r2SCAN on HSE06 geometries predicts that the complex formed by Sc on the Si site and Be on the Si site in 4H-silicon carbide (No. 186) (4H polytype, charge 0, spin 1/2, on the quasi-cubic site of Si and the quasi-cubic site of Si, about C1 symmetry, nucleus: Si with 3 C at 1.81 to 1.83 Å, 2.93 Å from the atom with the most spin) (remark: the isotropic part lacks core polarization) has an isotropic hyperfine constant a(²⁹Si) of -15.7 MHz and a ²⁹Si dipolar hyperfine coupling T (A∥ = a_iso + 2T) of -6.38 MHz.
r2SCAN on HSE06 geometries gives the complex formed by Mg on the Si site and C on the N site in β-silicon nitride (charge 0, spin 1/2, on the N site with 3 Si at a mean 1.73 Å, about C1 symmetry, nucleus: Si with 3 N at 1.71 to 1.73 Å and 1 C at 1.91 Å, 1.91 Å from the atom with the most spin, the higher in isotropic coupling's size of 2 such) (remark: the isotropic part lacks core polarization) an isotropic hyperfine constant a(²⁹Si) of 30.9 MHz and a ²⁹Si dipolar hyperfine coupling T (A∥ = a_iso + 2T) of -1.90 MHz.
DD-PBE0 on HSE06 geometries predicts that a Be interstitial defect in diamond cubic silicon (charge +1, spin 1/2, about D3d symmetry, nucleus: Si with 4 Si at 2.35 to 2.37 Å, 4.47 Å from the atom with the most spin, mean of 6 alike) (remark: the isotropic part lacks core polarization) has an isotropic hyperfine constant a(²⁹Si) of -20.7 MHz and a ²⁹Si dipolar hyperfine coupling T (A∥ = a_iso + 2T) of 0.36 MHz.
r2SCAN on HSE06 geometries predicts that Au on the Si site in zinc blende Si0.5Ge0.5 (an ordered alloy, charge +1, spin 1, about C1 symmetry, nucleus: Si with 4 Ge at 2.38 to 2.40 Å, 3.99 Å from the atom with the most spin) (remark: the ground state is unsure; the isotropic part lacks core polarization) has an isotropic hyperfine constant a(²⁹Si) of -7.17 MHz and a ²⁹Si dipolar hyperfine coupling T (A∥ = a_iso + 2T) of -2.20 MHz.